DFT (r2SCAN) gives GaB [P3̄, #147] a magnetization M of 0.00 Bohr magnetons per atom. DFT (r2SCAN) gives ScIn₂N₃ [Cmc2₁, #36] a magnetization M of 0.00 Bohr magnetons per atom. r2SCAN+rVV10 predicts that AgPtSe₂ [P3̄, #147] has a magnetization M of 0.00 Bohr magnetons per atom. r2SCAN+rVV10 gives Mn3SiSe5 [I-4m2] a magnetization M of 0.00 Bohr magnetons per atom. DFT (r2SCAN) gives BaFeSn [P1̄, #2] (remark: the magnetic order is undecided) a magnetization M of 0.91 Bohr magnetons per atom. r2SCAN+rVV10 gives Y3RuSb4 [Pmc21] a magnetization M of 0.00 Bohr magnetons per atom. DFT (r2SCAN) gives BaCr2SnS5 [C2/m] a magnetization M of 0.00 Bohr magnetons per atom. r2SCAN+rVV10 predicts that NbAl2C3 [P63/mmc] has a magnetization M of 0.00 Bohr magnetons per atom. r2SCAN+rVV10 predicts that MoMn₂As₂ [Cm, #8] has a magnetization M of 0.68 Bohr magnetons per atom. DFT (r2SCAN) gives MnPdPt [P4/mmm, #123] a magnetization M of 0.00 Bohr magnetons per atom. DFT (r2SCAN) predicts that Sc₆Mn₃Ni₆RuGa₂ [C2/m, #12] (remark: the magnetic order is undecided) has a magnetization M of 0.16 Bohr magnetons per atom. r2SCAN+rVV10 gives AgNiPS₄ [C2/m, #12] a magnetization M of 0.00 Bohr magnetons per atom.